CsUO$_3$Br [#11] (under uniaxial strain of +2% in the [010] direction) was studied in PBEsol, where its strain-induced change in total energy equals 2.320 meV atom⁻¹ and its uniaxial stress (+ tensile, − compressive) equals 1.561 GPa.
Ru$_7$Ge$_4$ [#44] was studied in r²SCAN, where its cell volume per atom equals 14.3 Å^3/atom.
Within SCAN, Ba2LaCoO6 [Fm-3m] is found to have a D(E) averaged from about 0.2 eV below to about 0.2 eV above E$_F$ of 0.556 states/eV per atom, an electron spin polarization in an energy window around E$_F$ of -99.96 % and a maximum site-projected spin moment of 1.350 μB.
tin(II) oxide [#31] was studied in mTASK, where its calculated bandgap equals 2.41 eV. In the lab, SnO (P4/nmm) shows a band gap of 0.7 eV (indirect, approximate).